formula; symmetry; theory; result
Pd7Ge2Bi; I4/mmm; DFT-r2SCAN; "average net Bader charge per Pd atom -0.23 e; average net Bader charge per Ge atom 0.51 e; average net Bader charge per Bi atom 0.58 e"
Hf2NbSn; P4/mmm; DFT-r2SCAN; "average net Bader charge per Hf atom 0.83 e; average net Bader charge per Nb atom -0.33 e; average net Bader charge per Sn atom -1.34 e"
Sc2Rh5AlB2; P4/mbm; DFT-r2SCAN; "average net Bader charge per Sc atom 1.64 e; average net Bader charge per Rh atom -0.98 e; average net Bader charge per Al atom 1.83 e; average net Bader charge per B atom -0.11 e"
Ba2AgSi; R3m; r2SCAN+rVV10; "average net Bader charge per Ba atom 0.96 e; average net Bader charge per Ag atom -0.64 e; average net Bader charge per Si atom -1.10 e"
TlCaTiBr6; C2/c; r2SCAN+U+rVV10; "average net Bader charge per Tl atom 0.73 e; average net Bader charge per Ca atom 1.56 e; average net Bader charge per Ti atom 1.82 e; average net Bader charge per Br atom -0.68 e"
CoMn2Fe3(PO4)6; P1; r2SCAN+U; "average net Bader charge per Co atom 1.87 e; average net Bader charge per Mn atom 1.93 e; average net Bader charge per Fe atom 2.05 e; average net Bader charge per P atom 3.90 e; average net Bader charge per O atom -1.47 e"
Na2UGeTe4; P2/m; r2SCAN+rVV10; "average net Bader charge per Na atom 0.85 e; average net Bader charge per U atom 1.77 e; average net Bader charge per Ge atom 0.55 e; average net Bader charge per Te atom -1.00 e"
Cr4P3; Cmcm; DFT-r2SCAN; "average net Bader charge per Cr atom 0.91 e; average net Bader charge per P atom -1.22 e"
RbBBr4; Cmcm; r2SCAN+rVV10; "average net Bader charge per Rb atom 0.87 e; average net Bader charge per B atom 1.51 e; average net Bader charge per Br atom -0.59 e"
Mg6Bi2PN; Fm-3m; DFT-r2SCAN; "average net Bader charge per Mg atom 1.63 e; average net Bader charge per Bi atom -2.26 e; average net Bader charge per P atom -2.54 e; average net Bader charge per N atom -2.70 e"
Mg2Pt3Zn; P-3m1; DFT-r2SCAN; "average net Bader charge per Mg atom 1.63 e; average net Bader charge per Pt atom -1.29 e; average net Bader charge per Zn atom 0.60 e"
Ba6MgIn3; P21/m; DFT-r2SCAN; "average net Bader charge per Ba atom 0.95 e; average net Bader charge per Mg atom -1.08 e; average net Bader charge per In atom -1.55 e"
Na2Mg2P3O9N; P213; DFT-r2SCAN; "average net Bader charge per Na atom 0.91 e; average net Bader charge per Mg atom 1.78 e; average net Bader charge per P atom 3.80 e; average net Bader charge per O atom -1.62 e; average net Bader charge per N atom -2.20 e"
Y3Au2In; P4/mmm; DFT-r2SCAN; "average net Bader charge per Y atom 1.65 e; average net Bader charge per Au atom -1.80 e; average net Bader charge per In atom -1.35 e"
Na3La2YSe6; C2/m; r2SCAN+rVV10; "average net Bader charge per Na atom 0.86 e; average net Bader charge per La atom 1.84 e; average net Bader charge per Y atom 1.98 e; average net Bader charge per Se atom -1.37 e"
PrNdCu2O2S2; P4mm; DFT-r2SCAN; "average net Bader charge per Pr atom 2.11 e; average net Bader charge per Nd atom 2.11 e; average net Bader charge per Cu atom 0.43 e; average net Bader charge per O atom -1.38 e; average net Bader charge per S atom -1.16 e"